Computed values

- InYSe2 in No. 160: r2SCAN+rVV10 energy of formation -1.48 eV/atom